Calculated properties

According to r²SCAN+D4, CaAl2Te4 (P4/nbm) ((001) biaxial strain, ε = +0.5%) has a mean electronic relative permittivity of 6.904 and a long-wavelength refractive index (mean over directions) of 2.627. According to r²SCAN+D3(BJ)-ATM, CsKSb2SSe3 (P1) ((001) biaxial strain, ε = -0.75%) has a mean electronic relative permittivity of 5.150 and a long-wavelength refractive index (mean over directions) of 2.269. At the DFT-LDA level, cubic ZnSe (at 2 GPa) shows a mean electronic relative permittivity of 7.493, a long-wavelength refractive index (mean over directions) of 2.737 and a birefringence (extraordinary less ordinary index) of 0.000. In experiments on ZnSe (F-43m) at ambient pressure, the electronic permittivity is 6 and the refractive index is 2.62 (average index). At the r2SCAN meta-GGA level, Cu2B2STe3 (C2) (remark: doubtful) shows a mean electronic relative permittivity of 10.57 and a long-wavelength refractive index (mean over directions) of 3.252. At the AK13 level, CaZn3SeTe3 (R3m) (at 6 GPa) shows a mean electronic relative permittivity of 5.880, a long-wavelength refractive index (mean over directions) of 2.425 and a birefringence (extraordinary less ordinary index) of -0.141. According to DFT (PBEsol), GaAl5PAs5 (P3m1) (+2.4% biaxial strain in the (0001) plane, other dimensions held) (remark: doubtful) has a mean electronic relative permittivity of 10.18 and a long-wavelength refractive index (mean over directions) of 3.191. According to r²SCAN+D3(BJ)-ATM, LiZnPO4 (I-4) (-0.5% uniaxial strain along [100]) has a mean electronic relative permittivity of 2.597 and a long-wavelength refractive index (mean over directions) of 1.611. According to r2SCAN meta-GGA, MgBiS2Br (C2/m) has a mean electronic relative permittivity of 6.339 and a long-wavelength refractive index (mean over directions) of 2.518.